- GaAl$_{3}$S$_{4}$ in No. 121, under 7.5 GPa: DFT-PBEsol density of states within about 0.2 eV of the Fermi level 0.095 states/eV per atom